Simulation summary

Formula, Case, Theory, Remark, Result
a free-standing (111) film of 8 cation layers cut from monoclinic (P21/c) Hf0.5Zr0.5O2, "Hf and Zr in alternate planes, in-plane lattice relaxed, with areas as cut, bare", r²SCAN+rVV10, this method missed its lab check, "Δd_1,2/d_bulk (cation layers counted from the higher-vacuum-level face) 0.4 %; Δd_2,3/d_bulk (cation layers counted from the higher-vacuum-level face) 0.9 %; Δd_3,4/d_bulk (cation layers counted from the higher-vacuum-level face) 0.8 %; Δd_4,5/d_bulk (cation layers counted from the higher-vacuum-level face) 0.8 %; Δd_5,6/d_bulk (cation layers counted from the higher-vacuum-level face) 0.9 %; Δd_6,7/d_bulk (cation layers counted from the higher-vacuum-level face) 0.9 %"
"missing O atom with N added, near the boundary of amorphous Al₂O₃ on amorphous InGaZnO₄", "within non-crystalline Al₂O₃, 1.2 Å from interface no. 1", HSE, one site in one model; includes a wider rearrangement of the stack; a lower structure may be missing; an unsure charge correction; not checked against measurements, "binding energy of N relative to a free N atom (positive if bound), Fermi level at the VBM of amorphous InGaZnO₄ 4.38 eV"
doubly H-occupied O vacancy in amorphous indium gallium zinc oxide (In:Ga:Zn = 1:3:2), average over sites, r²SCAN, a learned potential made the glass; not checked against measurements; the RPA puts such levels lower in energy, "(2+/0) transition level below the conduction band -0.57 eV; E_CBM − ε(+2/0), with any energy-lowering hop made in each charge state -0.40 eV"
MoOCl₄ on clean RuAl(110), molecularly adsorbed at 1.00 per nm², vdW-DF2, "at best metastable, as a reacted form is lower in r2SCAN+rVV10", shortest bond from adsorbate Mo to surface Al 2.71 angstrom